Computed values

zinc-blende Ge<sub>0.5</sub>Si<sub>0.5</sub> [F-43m, #216], B<sub>i</sub>, modeled as ordered, q = +1 defects at 1E20/cm³, no phonon scattering by electrons or holes | PBEsol (partly with r2SCAN force constants) + T-matrix and Boltzmann transport (remark: the same calculation in r2SCAN missed its lab check on dopants that give free carriers; from a small supercell, whose images affect the defect strongly; the real, disordered material conducts heat much less well) | lattice thermal conductivity at 300 K (with only the defect's force-constant change, as if it had no mass): 71.4 W/(m K)